Compound; Symmetry; System; Method; Remark; ¹⁷⁷Hf isotropic hyperfine parameter a_iso [MHz]; ¹⁷⁷Hf dipolar HFC A_dip (A∥ = A_iso + 2A_dip) [MHz]
monoclinic HfO2; P21/c; F on O's site next to interstitial F, charge +1, spin 1/2, on the O site with 3 Hf at a mean 2.08 Å, about C1 symmetry, nucleus: Hf with 7 O at 2.04 to 2.24 Å, 4.24 Å from the atom with the most spin; DD-PBE0 on HSE06 geometries; "a lower, rearranged state exists; the isotropic part lacks core polarization"; 11.6; 2.78